Calculated properties

At the r2SCAN+U level, triclinic SrFe(SeO4)2 (space group P-1, triclinic) shows an elastic tensor component C$_{45}$ of 1.3 GPa, an elastic tensor component C$_{46}$ of -1.4 GPa and an elastic tensor component C$_{56}$ of -9.5 GPa.

At the r²SCAN level, Mn$_{2}$CoTe$_{4}$ (space group #12) shows an elastic tensor component C$_{46}$ of 2.4 GPa.

According to r2SCAN+rVV10, SnMn$_{2}$AgSe$_{4}$ (space group #121) has an elastic tensor component C$_{11}$ of 57.0 GPa, an elastic tensor component C$_{12}$ of 44.9 GPa, an elastic tensor component C$_{13}$ of 46.3 GPa, an elastic tensor component C$_{33}$ of 61.8 GPa, an elastic tensor component C$_{44}$ of 4.8 GPa and an elastic tensor component C$_{66}$ of 14.2 GPa.

According to r²SCAN, Sr$_{2}$CuAs$_{2}$O$_{8}$ (space group #12) has an elastic tensor component C$_{44}$ of 4.6 GPa, an elastic tensor component C$_{55}$ of 23.3 GPa, an elastic tensor component C$_{66}$ of 18.1 GPa, an elastic tensor component C$_{15}$ of 3.7 GPa, an elastic tensor component C$_{25}$ of 3.4 GPa and an elastic tensor component C$_{35}$ of -3.1 GPa.

At the r²SCAN level, PtZr$_{6}$Sb$_{2}$ (space group #189) shows an elastic tensor component C$_{11}$ of 210 GPa, an elastic tensor component C$_{12}$ of 88.4 GPa, an elastic tensor component C$_{13}$ of 89.8 GPa, an elastic tensor component C$_{33}$ of 174 GPa and an elastic tensor component C$_{44}$ of 78.3 GPa.

According to r2SCAN+rVV10, C$_{26}$H$_{22}$CuN$_{4}$O$_{10}$ (space group #2) has an elastic tensor component C$_{24}$ of 0.5 GPa, an elastic tensor component C$_{25}$ of 3.3 GPa, an elastic tensor component C$_{26}$ of -1.5 GPa, an elastic tensor component C$_{34}$ of 5.7 GPa, an elastic tensor component C$_{35}$ of -8.1 GPa and an elastic tensor component C$_{36}$ of -1.3 GPa.

According to r²SCAN, Mn$_{4}$VNb$_{5}$ (space group #123) has an elastic tensor component C$_{11}$ of 404 GPa, an elastic tensor component C$_{12}$ of 127 GPa, an elastic tensor component C$_{13}$ of 118 GPa, an elastic tensor component C$_{33}$ of 375 GPa, an elastic tensor component C$_{44}$ of 71.5 GPa and an elastic tensor component C$_{66}$ of 70.9 GPa.

At the r²SCAN level, IrBa$_{3}$C$_{4}$ (space group #12) shows an elastic tensor component C$_{11}$ of 118 GPa, an elastic tensor component C$_{12}$ of 14.4 GPa, an elastic tensor component C$_{13}$ of 43.2 GPa, an elastic tensor component C$_{22}$ of 79.7 GPa, an elastic tensor component C$_{23}$ of 29.5 GPa and an elastic tensor component C$_{33}$ of 69.8 GPa.

At the r2SCAN+U+rVV10 level, FeGe$_{2}$F$_{6}$ (space group #15) shows an elastic tensor component C$_{44}$ of 21.4 GPa, an elastic tensor component C$_{55}$ of 8.4 GPa, an elastic tensor component C$_{66}$ of 25.2 GPa, an elastic tensor component C$_{15}$ of -11.4 GPa, an elastic tensor component C$_{25}$ of -6.5 GPa and an elastic tensor component C$_{35}$ of -12.7 GPa.

According to r²SCAN, Ga$_{3}$Ca$_{2}$ (space group #43) has an elastic tensor component C$_{11}$ of 86.1 GPa, an elastic tensor component C$_{12}$ of 41.6 GPa, an elastic tensor component C$_{13}$ of 19.8 GPa, an elastic tensor component C$_{22}$ of 81.0 GPa, an elastic tensor component C$_{23}$ of 31.3 GPa and an elastic tensor component C$_{33}$ of 94.9 GPa.

At the r²SCAN level, Y2Zn3Al (space group Cm) shows an elastic tensor component C$_{46}$ of 8.4 GPa.

According to r²SCAN, fluorite-type LaH$_{2}$ has an elastic tensor component C$_{11}$ of 94.2 GPa, an elastic tensor component C$_{12}$ of 49.1 GPa and an elastic tensor component C$_{44}$ of 51.4 GPa.